DFT results

r2SCAN+D4 predicts that Cs3PS3 [R3m, rhombohedral] has a lowest zone-centre optic mode frequency (negative when imaginary) of 43.62 cm-1, an average electronic part of the relative permittivity of 3.748, a directionally averaged long-wavelength refractive index of 1.936 and a ne − no of -0.081.
HSE06 hybrid DFT predicts that RuP4 (ruthenium tetraphosphide) [C222_1, orthorhombic] has a lowest zone-centre optic mode frequency (negative when imaginary) of 152.2 cm-1.
HISS+SOC predicts that K2SrIn [P4/mmm] has a lowest zone-centre optic mode frequency (negative when imaginary) of 29.64 cm-1.
MACE-MPA-0 (machine-learned potential) gives La4Si3GeO14 [Pm, monoclinic] a lowest zone-centre optic mode frequency (negative when imaginary) of 59.78 cm-1.
r2SCAN meta-GGA gives Pd3Mg2Sb [P-3m1, trigonal] (under biaxial strain of +1.2% in the (0001) plane) a lowest zone-centre optic mode frequency (negative when imaginary) of 65.18 cm-1.
PET-OMAD-S (machine-learned potential) predicts that Sn2BO3Br [P321, trigonal] has a lowest zone-centre optic mode frequency (negative when imaginary) of 70.72 cm-1, an orientation-averaged phonon thermal conductivity at 300 K of 0.916 W m-1 K-1, a lattice contribution to the thermal conductivity normal to the c axis at 300 K of 0.998 W m-1 K-1, a κL along the c axis at 300 K of 0.752 W m-1 K-1 and a lattice thermal conductivity (κxx + κyy + κzz)/3 at 300 K with one isotope per element of 0.930 W m-1 K-1.
r2SCAN meta-GGA gives ScGe2InSeS4 [Cm, monoclinic] a lowest zone-centre optic mode frequency (negative when imaginary) of -113.1 cm-1.
HSE06 hybrid DFT gives Au4Ti [I4/m, tetragonal] a lowest zone-centre optic mode frequency (negative when imaginary) of 68.17 cm-1.
PET-OMAD-S (machine-learned potential) gives RuZrC [P-62m, hexagonal] a lowest zone-centre optic mode frequency (negative when imaginary) of 157.8 cm-1.
r2SCAN meta-GGA gives MgCdZn2Se4 [P-42m] a lowest zone-centre optic mode frequency (negative when imaginary) of 55.43 cm-1, an average electronic part of the relative permittivity of 5.808 and a directionally averaged long-wavelength refractive index of 2.410.
r2SCAN meta-GGA predicts that PtS (platinous sulfide) [P4_2/m, tetragonal] (+1.5% equibiaxial strain in (001), other strain components zero) has a lowest zone-centre optic mode frequency (negative when imaginary) of 77.09 cm-1.
rVV10 gives InPbTe [R-3m] a lowest zone-centre optic mode frequency (negative when imaginary) of 14.43 cm-1.
GGA-PBEsol predicts that AgHf3 [P4/mmm, tetragonal] has a lowest zone-centre optic mode frequency (negative when imaginary) of 88.43 cm-1, a ρab (phonon-limited, 300 K) of 32.59 μΩ·cm, a ρc (phonon-limited, 300 K) of 54.49 μΩ·cm, an e-ph coupling constant of 0.387 and an electron MFP at 300 K of 5.026 nm.
GGA-PBEsol gives Sn4AuPd [P4/mmm, tetragonal] a lowest zone-centre optic mode frequency (negative when imaginary) of 41.75 cm-1, a ρab (phonon-limited, 300 K) of 16.94 μΩ·cm, a ρc (phonon-limited, 300 K) of 15.15 μΩ·cm, an e-ph coupling constant of 0.568 and an electron MFP at 300 K of 7.481 nm.
HSE06 hybrid DFT predicts that FrPb2F5 [I4/mmm] has a lowest zone-centre optic mode frequency (negative when imaginary) of 45.70 cm-1.
HSE06 hybrid DFT predicts that AuLiAg6Pt4 [I4/mmm, tetragonal] has a lowest zone-centre optic mode frequency (negative when imaginary) of 45.94 cm-1.
r2SCAN meta-GGA gives ZrYBa2O6 [C2/m, monoclinic] a lowest zone-centre optic mode frequency (negative when imaginary) of 41.11 cm-1.
r2SCAN meta-GGA predicts that AgC2N3 (silver(I) dicyanamide) [Pnma, orthorhombic] has a lowest zone-centre optic mode frequency (negative when imaginary) of -43.19 cm-1, an average electronic part of the relative permittivity of 3.432 and a directionally averaged long-wavelength refractive index of 1.853.
MACE-MPA-0 (machine-learned potential) predicts that Sn2NiAuPd [P3m1, trigonal] (under biaxial strain of +1% in the (10-10) plane) has a lowest zone-centre optic mode frequency (negative when imaginary) of 54.48 cm-1.
PET-MAD-S 1.6 (machine-learned potential) predicts that Na5NCl2 [R-3m] has a lowest zone-centre optic mode frequency (negative when imaginary) of 77.02 cm-1.
HSE06 hybrid DFT gives AgCd2AlTe4 [I-42m] (+3% biaxial strain in the (001) plane, other dimensions held) a lowest zone-centre optic mode frequency (negative when imaginary) of 38.37 cm-1.
r2SCAN meta-GGA gives In2Ga3AlSb6 [P3m1] a lowest zone-centre optic mode frequency (negative when imaginary) of 26.42 cm-1, an orientation-averaged phonon thermal conductivity at 300 K of 13.09 W m-1 K-1, a lattice contribution to the thermal conductivity normal to the c axis at 300 K of 15.22 W m-1 K-1 and a lattice thermal conductivity (κxx + κyy + κzz)/3 at 300 K with one isotope per element of 13.24 W m-1 K-1.
r2SCAN meta-GGA predicts that Al2O3 (aluminum(III) oxide) [C2/m, monoclinic] has a lowest zone-centre optic mode frequency (negative when imaginary) of -105.0 cm-1, an average electronic part of the relative permittivity of 3.040 and a directionally averaged long-wavelength refractive index of 1.744. In the lab, Al2O3 (phase not stated) shows a refractive index of 1.76 (at 500 nm, bulk). In the lab, Al2O3 (sapphire, R-3c) shows an electronic permittivity of 3.071 (single crystal, extrapolated from visible refractive index, refractive index dispersion).
GGA-PBEsol gives Al3GaIn2P6 [P-4m2, tetragonal] a lowest zone-centre optic mode frequency (negative when imaginary) of 55.19 cm-1, an average electronic part of the relative permittivity of 9.534, an orientation-averaged phonon thermal conductivity at 300 K of 27.20 W m-1 K-1, a lattice contribution to the thermal conductivity normal to the c axis at 300 K of 32.04 W m-1 K-1, a κL along the c axis at 300 K of 17.52 W m-1 K-1 and a lattice thermal conductivity (κxx + κyy + κzz)/3 at 300 K with one isotope per element of 27.38 W m-1 K-1.
MACE-MPA-0 (machine-learned potential) predicts that CuV2S4 [Imm2, orthorhombic] (at 10 GPa) has a lowest zone-centre optic mode frequency (negative when imaginary) of -44.09 cm-1.
PET-MAD-S 1.6 (machine-learned potential) gives Ba6Sr2MgCa3 [Imm2] a lowest zone-centre optic mode frequency (negative when imaginary) of 24.52 cm-1.
HSE06 hybrid DFT predicts that Zn2TiHf [P4mm, tetragonal] has a lowest zone-centre optic mode frequency (negative when imaginary) of 110.1 cm-1.
HSE06 hybrid DFT predicts that Zr3HfSc [Cm, monoclinic] has a lowest zone-centre optic mode frequency (negative when imaginary) of 55.50 cm-1.
r2SCAN meta-GGA gives PtCaN [P4_2/mmc, tetragonal] (+4.5% equibiaxial strain in (110), other strain components zero) a lowest zone-centre optic mode frequency (negative when imaginary) of 46.61 cm-1.
PET-MAD-S 1.6 (machine-learned potential) gives Zr6N [P-31m] a lowest zone-centre optic mode frequency (negative when imaginary) of 109.0 cm-1.
HSE06 hybrid DFT predicts that ZnCd3S2Te2 [P3m1, trigonal] has a lowest zone-centre optic mode frequency (negative when imaginary) of 26.10 cm-1.
r2SCAN meta-GGA predicts that AlGaNbTi [Pmmm, orthorhombic] (+2% equibiaxial strain in (100), other strain components zero) has a lowest zone-centre optic mode frequency (negative when imaginary) of 159.9 cm-1.